Computed values

DFT (PBEsol) predicts that Li-doped wurtzite Zn0.67Mg0.33O with 8.33% cation substitution and compensating O vacancies on 4.17% of O sites (σ = 0, monodomain, single SQS configuration, Zn28Mg16Li4O46) (remark: the same calculation in r2SCAN+rVV10 missed its lab check) has a piezoelectric strain coefficient d33 of 16.9 pm/V, a piezoelectric strain coefficient d31 of -7.5 pm/V, a piezoelectric strain coefficient d15 of -11.7 pm/V and an effective d33,f of a film clamped by its substrate, along c of 8.70 pm/V.